DFT results

Zn2HgCdTe4 in I-4
functional: DFT-r2SCAN
me*: 0.07 mₑ

BaAuNaSe2 in P2/c
functional: DSH
calculated energy gap: 3.48 eV

GaAl3In2As4P2 in Cm, at 4 GPa
functional: DD-RSH-CAM
calculated direct gap Eg,dir: 1.598 eV

AgCu2 in P4/nmm, constrained to the Cu2Sn lattice
functional: AM05
DOS within ~0.2 eV of EF: 0.278 states/eV per atom